Computed values

a Si dangling bond (backed by two Si and one O) with Sb in place of the Si near the interface of SiO2 on Si0.75Ge0.25(001) strained to Si, 0.8 Å into the Si0.75Ge0.25 from interface 2
functional: HSE06
remark: one site in one model; not checked against measurements
passivation reaction energy (negative if exothermic) exchanging atoms with rhombohedral Sb and Si (Fermi level at mid-gap of Si0.75Ge0.25): 0.34 eV

a Si dangling bond (backed by one Ge, one O and one Si) with Sb in place of the Si near the interface of HfO2/SiO2 on Si0.5Ge0.5(001) strained to Si, 0.6 Å into the Si0.5Ge0.5 from interface 1, the upper (001) face of Si0.5Ge0.5 against SiO2
functional: r²SCAN
remark: one site in one model; not checked against measurements
passivation reaction energy (negative if exothermic) exchanging atoms with rhombohedral Sb and Si (Fermi level at mid-gap of Si0.5Ge0.5): 0.16 eV